HISS predicts that two H trapped at one O vacancy in amorphous In–Ga–O with an In:Ga cation ratio of 1:2 (remark: a learned potential made the glass; not checked against measurements) has a spread (1σ) of the +2/0 defect transition level over sites of 0.28 eV and a σ of ε(+2/0) over sites, after any downhill hop at each charge of 0.25 eV. HSE06 gives two H trapped at one O vacancy in amorphous Ga–Zn–O with an Ga:Zn cation ratio of 1:5 (remark: a learned potential made the glass; not checked against measurements; the RPA puts such levels lower in energy) a spread (1σ) of the +2/0 defect transition level over sites of 0.36 eV and a σ of ε(+2/0) over sites, after any downhill hop at each charge of 0.37 eV. HSE06 predicts that a substitutional nitrogen impurity (N_O) in amorphous In-Ga-Zn-O of composition In:Ga:Zn = 1:2:1 (remark: a learned potential made the glass; not checked against measurements, and a related check on crystals missed; a single hole may be bound too weakly) has a spread (1σ) of the +1/0 defect transition level over sites of 0.55 eV, a spread (1σ) of the 0/-1 defect transition level over sites of 0.38 eV, a standard deviation across defect sites of the +1/0 thermodynamic transition level measured from the valence band edge of 0.54 eV and a standard deviation across defect sites of the 0/-1 thermodynamic transition level measured from the valence band edge of 0.40 eV. DD-PBE0 gives amorphous InGaZnO4 with an O vacancy (remark: a learned potential made the glass; not checked against measurements; some of its traps are shallow in r2SCAN, and may ionise in a larger cell) a spread (1σ) of the +2/0 defect transition level over sites of 0.32 eV, a σ of ε(+2/0) over sites, after any downhill hop at each charge of 0.34 eV and a site-to-site spread (SD) of the +2/0 CTL, both charge states held at one site of 0.34 eV. HISS predicts that two H trapped at one O vacancy in amorphous In–Ga–O with an In:Ga cation ratio of 3:1 (remark: a learned potential made the glass; not checked against measurements) has a spread (1σ) of the +2/0 defect transition level over sites of 0.18 eV and a σ of ε(+2/0) over sites, after any downhill hop at each charge of 0.17 eV. DD-PBE0 predicts that O interstitial in 4:1:1 (In:Ga:Zn) amorphous In-Ga-Zn oxide (remark: a learned potential made the glass; not checked against measurements, and a related check on crystals missed) has a spread (1σ) of the 0/-2 defect transition level over sites of 0.25 eV and a standard deviation across defect sites of the 0/-2 thermodynamic transition level measured from the valence band edge of 0.23 eV. DD-PBE0 predicts that F on O's site in amorphous In-Zn oxide (In:Zn = 1:1) (remark: a learned potential made the glass; not checked against measurements; some sites trap no further electrons; some of its traps are shallow in r2SCAN, and may ionise in a larger cell) has a spread (1σ) of the +1/-1 defect transition level over sites of 0.58 eV. HSE06 (relaxed in HSE06) predicts that Cl_O in amorphous In-Ga oxide (In:Ga = 1:1) (remark: a learned potential made the glass; not checked against measurements; some of its traps are shallow in r2SCAN, and may ionise in a larger cell) has a spread (1σ) of the +1/-1 defect transition level over sites of 0.35 eV. r²SCAN gives an O vacancy that has trapped two H in amorphous In–Ga–Zn oxide of composition In:Ga:Zn = 1:4:1 (remark: a learned potential made the glass; not checked against measurements; the RPA puts such levels lower in energy) a spread (1σ) of the +2/0 defect transition level over sites of 0.34 eV and a σ of ε(+2/0) over sites, after any downhill hop at each charge of 0.28 eV. r²SCAN predicts that an O vacancy that has trapped two H in amorphous In–Ga–Zn oxide of composition In:Ga:Zn = 1:3:2 (remark: a learned potential made the glass; not checked against measurements; the RPA puts such levels lower in energy) has a spread (1σ) of the +2/0 defect transition level over sites of 0.21 eV and a σ of ε(+2/0) over sites, after any downhill hop at each charge of 0.31 eV. HSE06 predicts that a substitutional fluorine impurity (F_O) in amorphous In-Ga-Zn-O of composition In:Ga:Zn = 2:1:3 (remark: a learned potential made the glass; not checked against measurements; some of its traps are shallow in r2SCAN, and may ionise in a larger cell) has a spread (1σ) of the +1/-1 defect transition level over sites of 0.34 eV. HSE06 (relaxed in HSE06) predicts that N on O's site in amorphous In-Ga-Zn oxide (In:Ga:Zn = 3:2:1) (remark: a learned potential made the glass; not checked against measurements, and a related check on crystals missed) has a spread (1σ) of the +1/-1 defect transition level over sites of 0.26 eV, a spread (1σ) of the +1/0 defect transition level over sites of 0.35 eV, a spread (1σ) of the 0/-1 defect transition level over sites of 0.32 eV, a standard deviation across defect sites of the +1/-1 thermodynamic transition level measured from the valence band edge of 0.25 eV, a standard deviation across defect sites of the +1/0 thermodynamic transition level measured from the valence band edge of 0.33 eV and a standard deviation across defect sites of the 0/-1 thermodynamic transition level measured from the valence band edge of 0.33 eV. HISS gives two H trapped at one O vacancy in amorphous Ga–Zn–O with an Ga:Zn cation ratio of 1:1 (remark: a learned potential made the glass; not checked against measurements) a spread (1σ) of the +2/0 defect transition level over sites of 0.31 eV and a σ of ε(+2/0) over sites, after any downhill hop at each charge of 0.22 eV. HISS gives an O vacancy holding one H in amorphous Ga2O3 (remark: a learned potential made the glass; not checked against measurements) a spread (1σ) of the +1/-1 defect transition level over sites of 0.33 eV and a σ of ε(+1/-1) over sites, after any downhill hop at each charge of 0.29 eV. r²SCAN gives H interstitial in 3:1:2 (In:Ga:Zn) amorphous In-Ga-Zn oxide (remark: a learned potential made the glass; not checked against measurements; the RPA puts such levels lower in energy; some of its traps are shallow in r2SCAN, and may ionise in a larger cell) a spread (1σ) of the +1/-1 defect transition level over sites of 0.26 eV and a σ of ε(+1/-1) over sites, after any downhill hop at each charge of 0.25 eV. r²SCAN gives two H trapped at one O vacancy in amorphous In–Zn–O with an In:Zn cation ratio of 1:2 (remark: a learned potential made the glass; not checked against measurements; the RPA puts such levels lower in energy) a spread (1σ) of the +2/0 defect transition level over sites of 0.16 eV and a σ of ε(+2/0) over sites, after any downhill hop at each charge of 0.17 eV. DD-PBE0 gives a substitutional nitrogen impurity (N_O) in amorphous In-Ga-Zn-O of composition In:Ga:Zn = 10:1:1 (remark: a learned potential made the glass; not checked against measurements, and a related check on crystals missed) a spread (1σ) of the +1/-1 defect transition level over sites of 0.28 eV and a standard deviation across defect sites of the +1/-1 thermodynamic transition level measured from the valence band edge of 0.29 eV. HISS predicts that F_O in amorphous In-Ga oxide (In:Ga = 1:5) (remark: a learned potential made the glass; not checked against measurements; some of its traps are shallow in r2SCAN, and may ionise in a larger cell) has a spread (1σ) of the +1/-1 defect transition level over sites of 0.32 eV. HSE06 gives O at an interstitial site in amorphous In-Zn oxide (In:Zn = 1:3 at. ratio) (remark: a learned potential made the glass; not checked against measurements, and a related check on crystals missed) a spread (1σ) of the 0/-2 defect transition level over sites of 0.15 eV and a standard deviation across defect sites of the 0/-2 thermodynamic transition level measured from the valence band edge of 0.18 eV. HSE06 gives a substitutional chlorine impurity (Cl_O) in amorphous In-Ga-Zn-O of composition In:Ga:Zn = 5:1:6 (remark: a learned potential made the glass; not checked against measurements; some sites trap no further electrons; some of its traps are shallow in r2SCAN, and may ionise in a larger cell) a spread (1σ) of the +1/-1 defect transition level over sites of 0.40 eV. HSE06 predicts that interstitial H in amorphous In-Zn oxide (In:Zn = 5:1) (remark: a learned potential made the glass; not checked against measurements; the RPA puts such levels lower in energy) has a σ[ε(+1/-1)] over sites (q = -1: hydride only) of 0.20 eV. HSE06 gives N on O's site in amorphous In-Zn oxide (In:Zn = 1:5) (remark: a learned potential made the glass; not checked against measurements, and a related check on crystals missed; a single hole may be bound too weakly) a spread (1σ) of the +1/0 defect transition level over sites of 0.33 eV, a spread (1σ) of the 0/-1 defect transition level over sites of 0.15 eV, a standard deviation across defect sites of the +1/0 thermodynamic transition level measured from the valence band edge of 0.35 eV and a standard deviation across defect sites of the 0/-1 thermodynamic transition level measured from the valence band edge of 0.17 eV. HISS gives H interstitial in 1:3:6 (In:Ga:Zn) amorphous In-Ga-Zn oxide (remark: a learned potential made the glass; not checked against measurements; some of its traps are shallow in r2SCAN, and may ionise in a larger cell) a spread (1σ) of the +1/-1 defect transition level over sites of 0.24 eV and a σ of ε(+1/-1) over sites, after any downhill hop at each charge of 0.24 eV. HSE06 gives an O vacancy holding two H in amorphous Ga-Zn oxide (Ga:Zn = 5:1) (remark: a learned potential made the glass; not checked against measurements; the RPA puts such levels lower in energy) a spread (1σ) of the +2/0 defect transition level over sites of 0.24 eV and a σ of ε(+2/0) over sites, after any downhill hop at each charge of 0.31 eV.